Simulation summary

Within RPBE//rev-vdW-DF2, MoO2(acac)2 adsorbed on Mo(110) precovered with 9.1 CO per nm² (1.75 nm² cell, acac: acetylacetonate) (remark: the same calculation in rev-vdW-DF2 missed its lab check on clean surfaces; an adsorbed state may be short-lived) is found to have a shift in adsorption energy vs. the clean surface (positive if weaker) of 3.18 eV.
Within DFT-r2SCAN, a Ga atom (neighbours O at 1.87, 1.87 and 1.95 Å; H at 1.61 and 2.00 Å; nearest metal Zn at 3.17 Å; 1.61 Å from the defect) at an O vacancy holding two H (charge 0; as two H on metals; the missing O was bonded to 1 In, 1 Ga and 1 Zn; nearest metals Ga at 1.8 Å, Zn at 1.9 Å, In at 2.2 Å, Ga at 3.2 Å and Ga at 3.5 Å) in amorphous oxide with a metal composition of In:Ga:Zn = 3:2:1 (remark: not checked against measurements; a learned potential made the glass; with the core hole its sign may differ) is found to have an initial-state contribution to the Ga 1s binding energy shift from the average over Ga atoms in the defect-free film of 0.14 eV and a Ga 1s BE shift (initial state only, same atom, defective minus pristine) of 0.29 eV.
diffusion of the interstitial O along the coincidence interface of tetragonal MoSi2(110) with Ti-terminated TiN(111) (matched at 4:9 surface cells, rotated by 0.1°, TiN strained by 0.9% and 0.6%) was studied in DFT-PBEsol (remark: the same calculation in r2SCAN missed its lab check; an idealized interface), where its segregation energy relative to the same defect in bulk MoSi2 (negative = favourable) equals -3.58 eV.
Within r2SCAN+rVV10 on rev-vdW-DF2 geometries, an ordered monolayer of the sulfonic acid C4H10O3S (R-SO3H → RSO3* + H*, R = butyl, H* on a surface anion) on bare tetragonal SrTiO3(001), TiO2-ended (remark: this kind of calculation missed its lab check) is found to have a most favourable monolayer density in terms of energy per molecule (of 2.2, 3.3 and 4.95) of 3.30 molecules/nm².
the gas-phase ligand exchange Ir(Me-amd)(CO)2 + Al(CH3)3 → Ir(CH3)(CO)2 + Al(Me-amd)(CH3)2 (Me-amd: N,N'-dimethylacetamidinate) was studied in PBE0-D3(BJ)//ωB97X-D3(BJ) (remark: not checked against measurements; one step's saddle wasn't found in DFT), where its ΔHTS (298 K, singlet, step 1 of 2, vs. separated reactants) equals -32.4 kJ mol⁻¹.
Within binary-encounter-Bethe (BEB) theory on G0W0 levels//ωB97X-D3(BJ), gaseous WSF2 (name: difluorosulfidotungsten) (remark: not checked against measurements) is found to have a Maxwellian electron-impact ionization rate coefficient at Te = 2 eV of 4.4e-16 m³/s, a Maxwellian electron-impact ionization rate coefficient at Te = 3 eV of 3e-15 m³/s, a Maxwellian electron-impact ionization rate coefficient at Te = 5 eV of 1.7e-14 m³/s and a Maxwellian electron-impact ionization rate coefficient at Te = 10 eV of 8e-14 m³/s.
Within CCSD(T)//ωB97X-D3(BJ), dissociative electron ionisation of an isolated WCl4Br molecule giving neutral WCl3Br, Cl⁺ and 2 outgoing electrons (remark: not checked against measurements; some of this molecule's thresholds have a large triples correction) is found to have a thermodynamic threshold energy at 0 K of 15.61 eV.
A foreign W atom on the (111) crystal face of cubic Rh in Fm-3m, cubic (W_ad bound to the close-packed B-step with a triangular microfacet, one adatom per 8.0 Å step length, non-reconstructed (332) vicinal slab, 12.3 Å terraces) was studied in DFT-PBEsol, where its local magnetic moment on W equals 0.0 μB.
Within HSE06 ΔSCF on r2SCAN+rVV10 geometries, a Cl atom (in Cl5W; bonded to W; Cl-W 2.32 Å; one of 2 alike) of reacted WCl6 (split into Cl5W (on Hf and O) and Cl (on Hf)) on hydroxyl-covered monoclinic HfO2(-111) with OH densities of 2.3 nm⁻² (terminal) and 2.3 nm⁻² (bridging) (coverage = 0.76/nm2) (remark: not checked against measurements; other products may be lower; less sure, as electrons probably drifted into a level that the hole pulls down) is found to have a Cl 2p3/2 binding energy minus that of Cl bonded to W in gaseous WCl6 of -1.83 eV.
Within PW6B95-D3(BJ) on a saddle from the learned potential OrbMol-v2, the gas-phase reaction Ru(C2H5)Cp(CO)2 + SiF(OH)(OSiH3)2 → Ru(OSiF(OSiH3)2)Cp(CO)2 + C2H6 (second reactant: a molecular model of a silanol beside a fluoride; surface modeled: silica) (remark: not checked against measurements; DFT didn't confirm this saddle) is found to have a transition-state energy without ZPE or thermal corrections vs. the free reactants (singlet route, step 2 of 2) of 97.4 kJ mol⁻¹.
Fe on Ga's site next to Hf on Ga's site in beta-Ga2O3 in C2/m (charge +1, spin 5/2, on the Ga site with 6 O at a mean 2.00 Å and the Ga site with 6 O at a mean 2.00 Å, about C1 symmetry) was studied in DD-PBE0 on HSE06 geometries, where its total spin population on the Fe atoms equals 4.32 electrons, its total spin population on the Ga atoms equals 0.03 electrons, its total spin population on the Hf atoms equals 0.00 electrons and its total spin population on the O atoms equals 0.65 electrons.
Within DFT-HSE06, an O interstitial complexed with S at a substitutional site (O_i–S_Si) in Si (spin-polarized, total moment 1 μB at charge state +1 and 0 μB at charge state 0, not the lowest-energy structure but a metastable one at charge state 0) is found to have a mass-weighted structural difference ΔQ = (Σ mi ΔR_i²)^½ between charge states +1 and 0 of 0.73 amu^½ Å and a ΔR_max between charge states +1 and 0 of 0.07 Å.
Substitutional Ni on the Ti site (NiTi) in rutile TiO2 (charge +1, spin 1/2, about C1 symmetry, nucleus: Ti with 6 O at 1.80 to 2.19 Å, 2.19 Å from the atom with the most spin) was studied in DFT-HSE06 (remark: hardly checked against measurements for such a metal; this charge is never the stable one; the ground state is unsure), where its principal value of A(⁴⁷Ti) with the smallest magnitude equals 2.22 MHz, its ⁴⁷Ti principal hyperfine coupling constant (intermediate in magnitude) equals 2.50 MHz, its principal value of A(⁴⁷Ti) with the largest magnitude equals 2.80 MHz and its core spin-polarisation contribution to the ⁴⁷Ti Fermi contact term equals -0.66 MHz.
a near-interface Si vacancy in Si2N2O/Si(001) (d = 3.5 Å into Si from interface 1, 4 bonded Si neighbours) was studied in DFT-HSE06 (remark: one site in one model; a nearby site is lower; a lower state of another sort isn't counted; a broken-symmetry spin state; this method missed its lab check), where its vertical transition level relative to the Si valence band maximum, q = 0 → -1 equals 0.95 eV, its energy gained by relaxing the defect in charge state -1 from the geometry of charge state 0 equals 0.20 eV, its vertical transition level relative to the Si valence band maximum, q = -1 → 0 equals 0.58 eV, its energy gained by relaxing the defect in charge state 0 from the geometry of charge state -1 equals 0.18 eV and its mass-weighted atomic displacement on charge capture or emission, ΔQ (0/-1) equals 2.0 amu^½ Å.
The reaction NH3(g) + C2H5* → NH2* + C2H6(g) (exchange with a surface group; the molecule's H atom bonds to the surface group's C atom, and the rest of the molecule stays on the surface) at a surface Ga atom on otherwise clean (10-10)-oriented GaN surface (H on an adjacent N, 1.32 nm² surface cell) was studied in transition-state theory on ωB97M-V//r2SCAN+rVV10 (remark: not checked against measurements), where its log10 of the gas-surface reaction rate in s⁻¹ per free site at a reactant gas pressure of 1 Torr and 700 °C equals 1.5, its log10 of the gas-surface reaction rate in s⁻¹ per free site at a reactant gas pressure of 1 Torr and 900 °C equals 1.7, its log10 of the gas-surface reaction rate in s⁻¹ per free site at a reactant gas pressure of 1 Torr and 1100 °C equals 1.8, its log10 of the rate coefficient in s⁻¹ for crossing the barrier out of the adsorbed state at 700 °C equals 4.5, its log10 of the rate coefficient in s⁻¹ for crossing the barrier out of the adsorbed state at 900 °C equals 6.1 and its log10 of the rate coefficient in s⁻¹ for crossing the barrier out of the adsorbed state at 1100 °C equals 7.1.
A Ga atom (bonded to 4 O at 1.82 to 1.90 Å) (the lower in coupling of 2 such) in amorphous Ga-Zn oxide (Ga:Zn = 5:1) (defect-free, quenched sample 5) was studied in HSE06 on r2SCAN geometries (remark: such values missed their lab check; a learned potential made the glass), where its ⁷¹Ga NMR quadrupolar coupling parameter C_Q equals -12.6 MHz.